Calculations on Cd5SSe4 (R3m, No. 160) with DFT (LDA) yield a conduction-band effective mass of 0.04 m₀.
With DFT-PBE, we obtain for Ge2HfN4 (Pm, No. 6) (under biaxial strain of +4.5% in the (010) plane, other dimensions fixed) a conduction-band effective mass of 0.25 m₀.
With DFT (LDA), we obtain for GaBP2 (R3m, No. 160) (remark: doubtful: the gap is so narrow that the bands may be inverted) a conduction-band effective mass of 0.31 m₀.
Calculations on Cd2Zn3S5 (R3m, No. 160) ((11-20) in-plane biaxial strain of -1%) with WC yield a conduction-band effective mass of 0.16 m₀.
Calculations on W3MoO12 (I4mm, No. 107) (under biaxial strain of +1.5% in the (100) plane, other dimensions fixed) with DFT-PBEsol (remark: doubtful) yield a conduction-band effective mass of 0.23 m₀.
With DFT-PBE, we obtain for Cd5S4Se (R3m, No. 160) a conduction-band effective mass of 0.10 m₀.
With DFT-PBE, we obtain for K2TaNbO6 (P4/mmm, No. 123) (+1.8% shear deformation between [001] and [100]) (remark: doubtful) a conduction-band effective mass of 0.39 m₀.
With GFN1-xTB (tight binding), we obtain for MoWSSe3 (P3m1, No. 156) ([0001] axis strained uniaxially by -3%) (remark: doubtful: it relaxed to a cell whose proportions differ from the given one's by over 8%) a conduction-band effective mass of 0.91 m₀.
Calculations on Y2AlVO7 (Cm, No. 8) with SCAN (remark: doubtful) yield a conduction-band effective mass of 3.76 m₀.
Calculations on Ge2ZrTiO8 (P2, No. 3) ((001) in-plane biaxial strain of -0.75%) with DFT-PBE yield a conduction-band effective mass of 1.56 m₀.
Calculations on InGaS2 (P-6m2, No. 187) with rSCAN yield a conduction-band effective mass of 0.19 m₀.
Calculations on arsenic triiodide (AsI3) (R-3, No. 148) (pressure: 1 GPa) with DFT-r2SCAN yield a conduction-band effective mass of 0.50 m₀.
Calculations on PbGa2O4 (Ama2, No. 40) with DFT-PBEsol (remark: doubtful) yield a conduction-band effective mass of 0.92 m₀.
Calculations on GeSiO4 (P21) (+1.5% biaxial strain in the (001) plane, other dimensions held) with DFT-PBEsol yield a conduction-band effective mass of 0.58 m₀.
With PBE+D3(BJ), we obtain for Al2SeS (P-6m2, No. 187) (remark: doubtful: the result may have an error that comes from the set-up or the analysis) a conduction-band effective mass of 0.81 m₀.
Calculations on CaMgGe (F-43m, No. 216) with PBE+D3 yield a conduction-band effective mass of 0.38 m₀.
With r2SCAN+rVV10, we obtain for Pb2ZrTiO6 (P4/mmm) (at 6 GPa) (remark: doubtful) a conduction-band effective mass of 0.78 m₀.
With DFT-r2SCAN, we obtain for NaBa2LaTi4O12 (P-42m, No. 111) (lattice fixed to that of NaPb2LaTi4O12) (remark: doubtful) a conduction-band effective mass of 0.63 m₀.
With DFT-r2SCAN, we obtain for calcium carbonate (CaCO3) (Pnma, No. 62) ((001) in-plane biaxial strain of +0.8%) a conduction-band effective mass of 1.34 m₀.
With DFT-PBE, we obtain for NaLiTaNbO6 (R3, No. 146) ([0001] axis strained uniaxially by +3.6%) (remark: doubtful) a conduction-band effective mass of 2.84 m₀.
With GLLB-SC, we obtain for orthorhombic GeS (Pnma) (+2% uniaxial strain along [001]) (remark: doubtful) a conduction-band effective mass of 0.47 m₀.
Calculations on ScB2N3 (Amm2, No. 38) with rev-vdW-DF2 yield a conduction-band effective mass of 1.02 m₀.
With DFT-PBEsol, we obtain for Ga2AlP2As (I-4m2, No. 119) (remark: doubtful) a conduction-band effective mass of 0.35 m₀.
Calculations on alpha-silicon nitride (P31c, No. 159) with DFT (LDA) yield a conduction-band effective mass of 0.71 m₀. In experiments on Si3N4 (amorphous), the electron mass is 0.5 m_e (film, approximate value).